First-principles data

silicon-rich amorphous SiN:H network in which H makes up 13% of the atoms (Si52N56H16 cell), reaction Si-Si + HCl → Si-Cl + H-Si of one molecule with one Si-Si bond, at one 2.41 Å bond picked as typical, with the attacked Si bonded to 1 H, 2 N and 1 Si, and the leaving Si to 3 N and 1 Si at angles of 107°, 110° and 111° to the bond, in the product
functional: r²SCAN+rVV10
remark: the glass is a bond-switching model
distance from the attacked Si to the leaving Si: 4.37 Å
distance from the attacked Si to the molecule's Cl: 1.98 Å
distance from the molecule's Cl to the transferred H: 4.64 Å
distance from the leaving Si to the transferred H: 1.48 Å